* indium gallium zinc oxide in No. 10, Sb on the Ga site (Sb_Ga), with its cations ordered, net spin 0 μB at charge +2 and 1 μB at charge +1: DD-r²SCAN (remark: one charge is never the lowest (negative U)) generalised configuration coordinate offset ΔQ between the +2 and +1 charge states 3.61 amu^½ Å, maximum atomic displacement between charge states +2 and +1 0.22 Å
* low quartz (silicon(IV) oxide), defect pair of the O vacancy and S on the O site (V_O–S_O), net spin 0 μB at charge 0 and 1 μB at charge -1: DD-r²SCAN (remark: the same atoms are lower as another defect) generalised configuration coordinate offset ΔQ between the 0 and -1 charge states 4.65 amu^½ Å, maximum atomic displacement between charge states 0 and -1 0.43 Å
* diamond cubic Si in Fd-3m, Au on Si's site next to interstitial F, net spin 0 μB at charge +2 and 1 μB at charge +1: HISS (remark: it has rearranged away from the named sites) generalised configuration coordinate offset ΔQ between the +2 and +1 charge states 2.64 amu^½ Å, maximum atomic displacement between charge states +2 and +1 0.16 Å
* 4H-carborundum in No. 186, Nb on the Si site (Nb_Si), on the quasi-cubic site of Si, net spin 1 μB at charge 0 and 2 μB at charge -1: DD-r²SCAN generalised configuration coordinate offset ΔQ between the 0 and -1 charge states 1.29 amu^½ Å, maximum atomic displacement between charge states 0 and -1 0.12 Å
* monoclinic hafnium(IV) oxide in No. 14, Ca on the Hf site (Ca_Hf), net spin 1 μB at charge -1 and 0 μB at charge -2: HSE06 hybrid DFT (remark: one charge is never the lowest (negative U)) generalised configuration coordinate offset ΔQ between the -1 and -2 charge states 3.08 amu^½ Å, maximum atomic displacement between charge states -1 and -2 0.17 Å
* beta-Si3N4 in P63/m, O on N's site, on the N site with 3 Si neighbours at a mean 1.74 Å, net spin 1 μB at charge -2 and 0 μB at charge -3, in a metastable form at charge -2: DD-r²SCAN (remark: it has rearranged away from the named sites; one charge is never the lowest (negative U)) generalised configuration coordinate offset ΔQ between the -2 and -3 charge states 1.47 amu^½ Å, maximum atomic displacement between charge states -2 and -3 0.19 Å
* wurtzite GaN in P63mc, Re on Ga's site, net spin 1 μB at charge +3 and 2 μB at charge +2: r2SCAN meta-GGA generalised configuration coordinate offset ΔQ between the +3 and +2 charge states 1.18 amu^½ Å, maximum atomic displacement between charge states +3 and +2 0.07 Å
* H_i near the SiO2/4H-SiC interface on the polar c-plane faces, 4.6 Å into the 4H-SiC from interface 1, the Si face, (0001), of 4H-SiC against SiO2, bonded to 1 C + 1 Si at charge +1, bonded to 3 Si at charge -1: HSE06 hybrid DFT (remark: one site in one model; its depth differs with its charge; this method missed its lab check; includes rebonding) mass-weighted structural difference between the equilibrium geometries in charge states +1 and -1 3.9 amu^½ Å
* alpha-aluminum(III) oxide in No. 167, P on the Al site (P_Al), net spin 0 μB at charge +2 and 1 μB at charge +1: HISS (remark: one charge is never the lowest (negative U)) generalised configuration coordinate offset ΔQ between the +2 and +1 charge states 3.44 amu^½ Å, maximum atomic displacement between charge states +2 and +1 0.37 Å